Simulation summary

formula & symmetry & functional & result \\
\hline
monoclinic Li6InSn8Br24 & C2, No. 5 & HSEsol & magnetic moment 0.00 μB per atom \\
rhombohedral Al3SiTe2 & R3m, No. 160 & r2SCAN+rVV10 & formation energy -0.18 eV per atom \\
trigonal Na3Li3Sb2 & P-3m1, No. 164 & HSE06 hybrid DFT & computed band gap 1.40 eV \\
Cu2Ga2Te3S & C2 & r2SCAN+rVV10 & shear modulus 30 GPa; Young's modulus 79 GPa \\